First-principles data

Q: What does HSE06 give for rhombohedral ordered InP0.5As0.5 (R3m)?
A: The calculated min. direct gap is 0.547 eV.

Task: estimate the PBEsol result for rhombohedral magnesium scandium gallium oxide MgScGaO4 (R3m) (ε_[0001] = +1%, uniaxial).
Answer: calculated min. direct gap 3.235 eV